According to r²SCAN, Ca2Zn5Si [Cmcm] has a N(EF) of 0.52 per eV per atom.

At the r2SCAN+U level, YbMnSi₂O₇ [No. 5] shows a number of electrons in occupied 3p states per Si atom of 0.9, a mean energy of the filled silicon 3p states measured from the Fermi level of -5.34 eV, a number of electrons in occupied 2p states per O atom of 5.1 and a mean energy of the filled oxygen 2p states measured from the Fermi level of -3.70 eV.

According to r²SCAN, Ba₃IrO₆ [No. 225] has a ρ of 6.82 g/cm3.

According to r²SCAN, Ti₂Pd₄Pt [No. 12] has a maximum ρλ over the transport axes of 23.5 ×10⁻¹⁶ Ω m².